Calculated properties

HSE06 on r2SCAN geometries predicts that an O atom (bonded to 2 In, 1 Ga and 1 Zn at 1.89 to 2.22 Å) in amorphous InGaZnO4 (defect-free, quenched sample 7) (remark: such values missed their lab check; a learned potential made the glass) has a C_Q(¹⁷O) of -3.61 MHz.